Calculated properties

r2SCAN+rVV10 run on ordered PuBr0.5Cl1.5 in C2/m finished: volume per atom = 29.5 Å³ per atom